{"compound": "CdGa4Sb4Se", "space_group": "#8", "system": "Sn dopant on a Sb site (site 2 of 4), substituted fraction x = 1/12", "method": "hybrid DFT (HSE06)", "energy of substitution [eV]": 1.11}
{"compound": "Pb3Se3SnTe", "space_group": "#38", "system": "Na dopant on a Pb site (next to 4 Se and 2 Te), substituted fraction x = 1/12", "method": "hybrid DFT (HSE06)", "remark": "doubtful: it includes the strain energy of another functional's geometry", "energy of substitution [eV]": -0.60}